Calculated properties

[PBEsol] sinoite (Si2N2O), +1% biaxial strain in the (100) plane: largest O–ligand distance in the first coordination shell = 1.632 angstrom, out-of-plane strain ε_⊥ for the (100) orientation = -0.436 %
[PBEsol] Bi2TiAlO6 (No. 38), +1% uniaxial strain along [010]: largest O–ligand distance in the first coordination shell = 2.259 angstrom, average Poisson strain = -0.263 %